BrCsF2Tl (Imm2, No. 44), under uniaxial strain of +2% in the [001] direction
functional: GLLB-SC
calculated band gap: 3.71 eV